r2SCAN gives epsilon-Mn<sub>4</sub>N a magnetization M of 2.8 Bohr magnetons per atom. Experiment gives it a saturation moment per atom of 0.23 μB (ε, extrapolated to 0 K).

PBEsol+DMFT gives an atomically thin sheet of HfVSe<sub>4</sub> [#11] (2 layers thick) a maximum long-time d-shell magnetic moment in the paramagnetic phase of 0.990 Bohr magnetons, a largest instantaneous d-shell magnetic moment of 2.002 Bohr magnetons and a quasiparticle mass renormalisation of 1.827.

r2SCAN predicts that a vanadium substitutional on zirconium in Zr<sub>2</sub>Si [#140] (1 out of 16) has an a-axis lattice constant of 6.572 Å, a unit cell dimension c of 5.279 Å, a ⟨d⟩ from the doped site to its 15 NNs of 3.157 Å and a per-atom volume change ΔV/V<sub>0</sub> of -2.064 %.

PET-MAD-S 1.6 (machine-learned potential) gives a thallium substitutional on tin (site 3 of 3) in Sn<sub>3</sub>Ge<sub>4</sub> [#2] (1 out of 12) a substitutional energy of 0.7 eV.

r2SCAN gives an arsenic substitutional on silicon (5-fold site) in Ca<sub>2</sub>Zn<sub>4</sub>GeSi<sub>3</sub> [#21] (1 out of 9) an a-axis lattice constant of 5.965 Å, a lattice parameter b of 5.947 Å, a unit cell dimension c of 10.41 Å, a ⟨d⟩ from the doped site to its 5 NNs of 2.610 Å and a per-atom volume change ΔV/V<sub>0</sub> of 1.096 %.

LDA gives an atomically thin sheet of Na<sub>2</sub>HfI<sub>6</sub> [#148] (1L nanosheet) a VBM depth below vacuum of 6.7 eV.

r2SCAN gives the (010) facet of CsTl<sub>4</sub>I<sub>5</sub> [#71] (thickness t = 10.6 Å) a surface energy per unit area of 0.1 J/m2.

r2SCAN gives the (100) surface of KAgF3 [Pnma] (9.2 Å film) a WF of 6.3 eV.